First-principles data

When interstitial Ar in RhAl (Pm-3m) (most stable site, Ar next to 2 Al and 4 Rh) is calculated with DFT (r2SCAN), the lowest of the three local vibrational mode energies of Ar (host atoms fixed) is 35 meV, the Ar LVM energy (middle of 3 modes, fixed host) is 38 meV and the highest vibrational mode energy ħω of Ar (host atoms fixed) is 41 meV.
When the Ar interstitial in dititanium nitride (P4₂/mnm) (energetically preferred site, Ar with 6 Ti and 6 N neighbors) is calculated with DFT (r2SCAN), the lowest of the three local vibrational mode energies of Ar (host atoms fixed) is 15 meV, the Ar LVM energy (middle of 3 modes, fixed host) is 31 meV and the highest vibrational mode energy ħω of Ar (host atoms fixed) is 49 meV.